{"compound": "La₂YSc", "space_group": "R3m, #160", "method": "DFT (r2SCAN)", "mean density of states in a window of roughly ±0.2 eV centred on EF [states/eV per atom]": 1.441, "mean Fermi speed [10⁵ m/s]": 2.252}
{"compound": "Hf2GaN", "space_group": "P63/mmc", "method": "DFT (r2SCAN)", "mean density of states in a window of roughly ±0.2 eV centred on EF [states/eV per atom]": 0.288}
{"compound": "Zr5VRu4", "space_group": "P4/mmm", "system": "(110) surface, 4.6 Å film", "method": "DFT (PBEsol)", "remark": "not the ground state; doubtful", "mean density of states in a window of roughly ±0.2 eV centred on EF [states/eV per atom]": 0.892}
{"compound": "ZrIrCu", "space_group": "Cmcm, #63", "system": "(100) slab, thickness t = 4.2 Å", "method": "HSE03", "mean density of states in a window of roughly ±0.2 eV centred on EF [states/eV per atom]": 0.531}
{"compound": "HfIrCoAl", "space_group": "F-43m", "system": "(110) surface, 8.7 Å film", "method": "optB86b-vdW", "mean density of states in a window of roughly ±0.2 eV centred on EF [states/eV per atom]": 0.607, "highest spin moment of any atom [μ_B]": 0.038}
{"compound": "Pd₃Ni₄", "space_group": "R3m, #160", "method": "DFT (r2SCAN)", "mean density of states in a window of roughly ±0.2 eV centred on EF [states/eV per atom]": 1.003, "spin polarization near EF [%]": -69.69, "highest spin moment of any atom [μ_B]": 1.070}
{"compound": "Pt₈Pd", "space_group": "I4/mmm, #139", "method": "r²SCAN+SOC", "mean density of states in a window of roughly ±0.2 eV centred on EF [states/eV per atom]": 1.622}
{"compound": "SrMgAg2Ga2", "space_group": "P-3m1", "method": "DFT (PBEsol)", "mean density of states in a window of roughly ±0.2 eV centred on EF [states/eV per atom]": 0.411, "Hill-averaged shear modulus GH [GPa]": 29.84, "Young's modulus (Voigt–Reuss–Hill average) [GPa]": 76.45, "elastic constant C11 [GPa]": 124.4, "elastic constant C12 [GPa]": 50.21, "elastic constant C13 [GPa]": 27.77}
{"compound": "LaIrRhSnP", "space_group": "P4/nmm, #129", "method": "DFT-LDA", "mean density of states in a window of roughly ±0.2 eV centred on EF [states/eV per atom]": 0.422}
{"compound": "RuB", "space_group": "Immm", "system": "(010) surface, 7.4 Å film", "method": "DFT (r2SCAN)", "mean density of states in a window of roughly ±0.2 eV centred on EF [states/eV per atom]": 0.559}
{"compound": "Hf6MoAl", "space_group": "I4/mmm", "method": "DFT (PBEsol)", "mean density of states in a window of roughly ±0.2 eV centred on EF [states/eV per atom]": 0.800, "Hill-averaged shear modulus GH [GPa]": 55.18, "Young's modulus (Voigt–Reuss–Hill average) [GPa]": 144.4, "elastic constant C11 [GPa]": 186.6, "elastic constant C12 [GPa]": 90.57, "elastic constant C13 [GPa]": 104.8}
{"compound": "ScZr₂Bi", "space_group": "Cmcm, #63", "method": "DFT (PBEsol)", "mean density of states in a window of roughly ±0.2 eV centred on EF [states/eV per atom]": 0.927}
{"compound": "δ-Cr", "system": "(001) slab, thickness t = 10.7 Å", "method": "DFT-LDA", "mean density of states in a window of roughly ±0.2 eV centred on EF [states/eV per atom]": 1.175}
{"compound": "NbMoN", "space_group": "P4/nmm", "system": "(110) surface, 8.7 Å film", "method": "optB88-vdW", "mean density of states in a window of roughly ±0.2 eV centred on EF [states/eV per atom]": 0.492}
{"compound": "RhCo2", "space_group": "P4/nmm", "system": "(101) surface, 10.0 Å film", "method": "DFT (r2SCAN)", "mean density of states in a window of roughly ±0.2 eV centred on EF [states/eV per atom]": 1.015, "spin polarization near EF [%]": -49.14, "highest spin moment of any atom [μ_B]": 2.130}
{"compound": "RhPt", "space_group": "R3̄m, #166", "system": "(101̄1) slab, thickness t = 9.4 Å", "method": "rMS-RPBEl", "mean density of states in a window of roughly ±0.2 eV centred on EF [states/eV per atom]": 1.711}
{"compound": "V₅MoFe₄", "space_group": "P4/mmm, #123", "system": "(110) slab, thickness t = 8.2 Å", "method": "DFT (r2SCAN)", "remark": "doubtful", "mean density of states in a window of roughly ±0.2 eV centred on EF [states/eV per atom]": 0.878, "spin polarization near EF [%]": -17.63, "highest spin moment of any atom [μ_B]": 2.733}
{"compound": "Fe4Pd4Ni", "space_group": "I4/mmm", "system": "(001) surface, 7.2 Å film", "method": "hybrid DFT (HSE06)", "remark": "doubtful: the run may have ended in a false, metastable or unconverged electronic or spin state", "mean density of states in a window of roughly ±0.2 eV centred on EF [states/eV per atom]": 0.272, "spin polarization near EF [%]": -21.54}
{"compound": "Ca2Ni2Ga3", "space_group": "C2/m", "system": "(100) surface, 13.4 Å film", "method": "SG4", "mean density of states in a window of roughly ±0.2 eV centred on EF [states/eV per atom]": 0.581}
{"compound": "Y3ZnGa2", "space_group": "P-3m1", "system": "(10-10) surface, 12.9 Å film", "method": "MS-B86bl", "mean density of states in a window of roughly ±0.2 eV centred on EF [states/eV per atom]": 0.700}
{"compound": "Ca₂Cu₃Zn", "space_group": "P6₃/mmc, #194", "system": "(101̄0) slab, thickness t = 9.2 Å", "method": "hybrid DFT (HSE06)", "remark": "doubtful", "mean density of states in a window of roughly ±0.2 eV centred on EF [states/eV per atom]": 0.397}
{"compound": "MnPt₃Cu", "space_group": "Cmcm, #63", "method": "DFT (r2SCAN)", "remark": "not the ground state", "mean density of states in a window of roughly ±0.2 eV centred on EF [states/eV per atom]": 0.697, "spin polarization near EF [%]": 14.82, "highest spin moment of any atom [μ_B]": 4.054}
{"compound": "VNi₈", "space_group": "I4/mmm, #139", "system": "(110) slab, thickness t = 10.4 Å", "method": "DFT (r2SCAN)", "mean density of states in a window of roughly ±0.2 eV centred on EF [states/eV per atom]": 0.922, "spin polarization near EF [%]": -57.79, "highest spin moment of any atom [μ_B]": 0.545}
{"compound": "Ta2Nb5", "space_group": "R-3m", "system": "(10-11) surface, 7.9 Å film", "method": "DFT (PBEsol)", "mean density of states in a window of roughly ±0.2 eV centred on EF [states/eV per atom]": 1.279}
{"compound": "Hf5Co4Zn", "space_group": "P4/mmm", "system": "(110) surface, 8.9 Å film", "method": "DFT (PBEsol)", "mean density of states in a window of roughly ±0.2 eV centred on EF [states/eV per atom]": 0.769, "spin polarization near EF [%]": 5.62, "highest spin moment of any atom [μ_B]": 0.470}
{"compound": "HfTiGe₄", "space_group": "Amm2, #38", "system": "(010) slab, thickness t = 3.7 Å", "method": "vdW-DF2", "mean density of states in a window of roughly ±0.2 eV centred on EF [states/eV per atom]": 0.847}
{"compound": "Ti₃Cu₂O", "space_group": "P4₁32, #213", "system": "(001) slab, thickness t = 8.3 Å", "method": "r²SCAN+rVV10", "mean density of states in a window of roughly ±0.2 eV centred on EF [states/eV per atom]": 0.936}
{"compound": "CrPdP", "space_group": "P-62m", "system": "(10-10) surface, 5.5 Å film", "method": "DFT (PBEsol)", "mean density of states in a window of roughly ±0.2 eV centred on EF [states/eV per atom]": 0.502, "spin polarization near EF [%]": 41.14, "highest spin moment of any atom [μ_B]": 3.229}
{"compound": "WCr₄", "space_group": "I4/m, #87", "system": "(110) slab, thickness t = 9.2 Å", "method": "DFT (PBEsol)", "mean density of states in a window of roughly ±0.2 eV centred on EF [states/eV per atom]": 0.787}
{"compound": "PdAg₂", "space_group": "Pnma, #62", "system": "(001) slab, thickness t = 18.1 Å", "method": "WC", "mean density of states in a window of roughly ±0.2 eV centred on EF [states/eV per atom]": 0.345}
{"compound": "TaPd2Cu", "space_group": "I4/mmm", "system": "(100) surface, 5.8 Å film", "method": "DFT (PBEsol)", "mean density of states in a window of roughly ±0.2 eV centred on EF [states/eV per atom]": 1.172}
{"compound": "WRh₈", "space_group": "I4/mmm, #139", "system": "(110) slab, thickness t = 11.4 Å", "method": "r²SCAN+D3(BJ)", "mean density of states in a window of roughly ±0.2 eV centred on EF [states/eV per atom]": 1.131}